Mo-doped ZnO (P63mc, 2.08% of Zn sites substituted, 8.8×10²⁰ cm⁻³) (neutral dopants on a regular lattice, r2SCAN cell of the dopant-free crystal, SOC off) was studied in TASK on r²SCAN geometries (remark: not checked against measurements), where its mean energy of the lowest majority-spin Mo d level in the conduction band (above the valence band edge) equals 3.44 eV, its bottom of the lowest majority-spin Mo d level in the conduction band (above the valence band edge) equals 3.25 eV, its top of the lowest majority-spin Mo d level in the conduction band (above the valence band edge) equals 3.48 eV, its fractional occupation of the lowest-energy majority-spin Mo d level in the CB equals 10 % and its share on Mo of the lowest majority-spin Mo d level in the conduction band equals 63 %.